| formula | system | method | S-C distance at the transition state (a bond that the reaction breaks) [Å] | lower bound on the transition state's imaginary frequency [cm-1] | zero-point correction to the activation barrier [eV] |
|---|---|---|---|---|---|
| clean (111) surface of copper | reaction C8H17S* → C8H17* + S* at a full inhibitor layer of 1-octanethiol (bound by OctSH → C8H17S* + ½ H2; 6.1 per nm²), 1.48 nm² surface unit cell | r2SCAN+rVV10 | 2.64 | 147 | -0.06 |